Calculated properties

We ran DFT (r2SCAN) on Fe10HfSb8Ta7 in R3m, No. 160 and found that its ρ is 11.47 g cm⁻³, its decomposition energy (negative if stable) is 125 meV atom⁻¹, its energy of cohesion is 5.04 eV/atom and its DOS(E_F) is 0.39 per eV per atom.

We ran HSE06, on the structure from r2SCAN on NbO6TiV in Cm, No. 8 and found that its electronic dielectric constant is 5.74.

When ZnBeTe2 in P-4m2 is calculated with DFT (r2SCAN), the shear modulus G is 32 GPa and the Young modulus is 80 GPa.

When C3InTe in P-6m2, No. 187 is calculated with rev-vdW-DF2, the cell volume per atom is 20.3 A^3/atom.

We ran r2SCAN+U on Fe2MnO5 in Cmcm, No. 63 and found that its heat of formation is -1.70 eV/atom.

We ran DFT (r2SCAN) on the ordered Ba0.5Ca0.5Ir2 (100) surface in F-43m, No. 216 and found that its specific surface energy is 1.11 J m-2.

When K2Mg3Te4 in C222 is calculated with r2SCAN+rVV10, the total (electronic + ionic) dielectric constant is 10.0.

We ran DFT (r2SCAN) on Fe8Ga4MnTi3 in P4mm, No. 99 (remark: the magnetic order is undecided) and found that its largest atomic magnetic moment is 3.22 μ_B, its magnetization is 0.29 T and its absolute spin polarisation at the Fermi level is 32 %.

When the GaY (010) surface in Cmcm, No. 63 is calculated with DFT (r2SCAN), the specific surface energy is 0.85 J m-2.

We ran r2SCAN+U on Cs4Ni3O7 in C2/m, No. 12 (remark: the magnetic order is undecided) and found that its magnetic moment is 0.14 μB per atom.

When schafarzikite-type MgO4Sb2 (temperature: 300) is calculated with DFT (r2SCAN), the κ_L along c at 300 K (r2SCAN-BTE) is 6.43 W/(m K).

We ran r2SCAN+rVV10 on MgGa2SiP4 in I-42m and found that its shear modulus G is 47 GPa and its Young modulus is 118 GPa.

We ran DFT (r2SCAN) on the IrPtSb3 (01-12) surface in R-3, No. 148 and found that its vacuum work function is 4.65 eV.

We ran DFT (r2SCAN) on AlNb3Ti2 in P-3m1, No. 164 and found that its ρ is 6.51 g cm⁻³, its decomposition energy (negative if stable) is 52 meV atom⁻¹, its energy of cohesion is 5.52 eV/atom and its DOS(E_F) is 0.87 per eV per atom.

We ran DFT (r2SCAN) on Tl3InSb2Te2Se4 in P2/m and found that its ρ is 6.71 g cm⁻³, its decomposition energy (negative if stable) is 42 meV atom⁻¹ and its energy of cohesion is 2.77 eV/atom.

When CN4Ta5 in Amm2, No. 38 is calculated with DFT (r2SCAN), the ρ is 14.83 g cm⁻³, the decomposition energy (negative if stable) is 86 meV atom⁻¹, the energy of cohesion is 7.79 eV/atom and the DOS(E_F) is 0.43 per eV per atom.

We ran DFT (r2SCAN) on OsP3Ru2Ti3 in Amm2, No. 38 and found that its ρ(300 K) for 8 nm × 8 nm wire from r2SCAN is 130.0 μΩ·cm.

We ran DFT (r2SCAN) on O4SbSc in P2_1/c, No. 14 and found that its phonon thermal conductivity κ_ph in the direction where it is highest, from the Boltzmann equation with r2SCAN at 300 K is 23.96 W/(m K) and its κ_lat/α_linear (r2SCAN, 300 K) is 5.43 MW/m.

When Ga2GeSbAs in Imm2 is calculated with r2SCAN+rVV10, the B_0 is 65 GPa.

We ran Boltzmann equation in r2SCAN+rVV10 on ordered Ge0.5Si0.5O2 in Cmmm, No. 65 (temperature: 300) and found that its average κ_L at 300 K (BTE, r2SCAN) is 55.25 W/(m K), its vdW-corrected r2SCAN phonon thermal conductivity κ_ph in the direction of poorest heat conduction at 300 K is 42.9 W/(m K), its ratio of maximum to minimum directional lattice thermal conductivity at 300 K from the Boltzmann transport equation with the r2SCAN functional is 1.68, its mean relative phonon linewidth at 300 K (BTE, r2SCAN) is 0.70 % and its r2SCAN BTE coherent share of κ_lat at 300 K is 1.00 %.

When AsGaLi in P-3m1, No. 164 is calculated with DFT (r2SCAN), the ρ is 4.32 g cm⁻³ and the energy of cohesion is 2.98 eV/atom.

We ran DFT (r2SCAN) on the (110) surface of ZnGa2SnAs4 in I-4 (remark: may be polar) and found that its specific surface energy is 0.73 J m-2.

We ran DFT (r2SCAN) on TiGe2O6 in Cmmm and found that its heat of formation is -2.31 eV/atom.

When HgZnSnTe4 in P-421m (temperature: 300) is calculated with Boltzmann equation in PET-MAD, on a structure that the potential relaxed and DFT didn't, the wave-like tunneling fraction of κ_L at 300 K from the Boltzmann transport equation with a machine learning potential is 4.77 %, the fraction of the scattering of heat-carrying phonons arising from four-phonon (4ph) processes at 300 K in a Boltzmann transport calculation with a machine learning interatomic potential (MLIP) is 14.7 %, the thermal-conductivity-weighted median phonon mean free path at 300 K from the BTE with a machine-learning interatomic potential is 63.3 nm, the κ_L along a at 300 K (MLIP, BTE) is 1.21 W/(m K), the MLIP-BTE κ_l ∥ b at 300 K is 1.21 W/(m K) and the lattice contribution to the c-axis thermal conductivity at 300 K from Boltzmann transport theory with a machine learning potential (MLP) is 1.21 W/(m K).

When GdH2O2Y in R3m, No. 160 (temperature: 300) is calculated with Boltzmann equation in PET-OMat, on a structure that the potential relaxed and DFT didn't, the isotropic average of the lattice thermal conductivity κ_l at 300 K from MLP-based BTE calculations is 15.15 W/(m K), the highest principal lattice thermal conductivity at 300 K from the Peierls–Boltzmann equation with a machine-learned force field is 15.82 W/(m K), the LTC in the most thermally resistive direction at 300 K from the phonon Boltzmann equation with MLIP force constants is 13.82 W/(m K), the κ_L,max/κ_L,min at 300 K (MLIP, BTE) is 1.14, the average lattice thermal conductivity without isotope scattering at 300 K from the Boltzmann transport equation with a machine-learned interatomic potential is 15.33 W/(m K) and the avg. phonon linewidth/frequency (300 K, BTE, ML potential) is 1.59 %.

When the Cu2LiS4Ta (001) surface in P-42m, No. 111 is calculated with DFT (r2SCAN), the specific surface energy is 0.27 J m-2.

When Al2Mo2Nb3Re in C2, No. 5 is calculated with DFT (r2SCAN), the cell volume per atom is 16.0 A^3/atom.

We ran r2SCAN, for the best-conducting or the mean polarisation on F2MoO16ReW4 in C2/m, No. 12 and found that its lowest plasmon energy (best-conducting or mean polarization) is 1.91 eV.

When Pt2US4 in I41/a is calculated with DFT (r2SCAN), the ρ is 9.12 g cm⁻³, the decomposition energy (negative if stable) is 45 meV atom⁻¹ and the energy of cohesion is 5.14 eV/atom.

When CaFe3KNa3O16P4 in Pm, No. 6 is calculated with DFT (r2SCAN), the largest atomic magnetic moment is 3.40 μ_B, the magnetization is 0.14 T and the FM stabilisation energy against the most favourable competing order is -4 meV per magnetic atom.

We ran hybrid DFT (HSE06) on KLuO2 in R-3m, No. 166 and found that its total (electronic + ionic) dielectric constant is 13.2.

When PbSn3O8 in Immm is calculated with r2SCAN+rVV10, the minimum directional electron effective mass is 0.17 m0, the m*_e along the heaviest axis is 0.20 m0, the energy of the next band above the CBM at the same k-point, relative to the CBM is 3.30 eV, the minimum interband spacing to the next-higher band over near-edge electron states is 3.22 eV, the abs(E_c↑ − E_c↓) is 0.00 eV and the smallest principal effective mass of holes is 1.49 m0.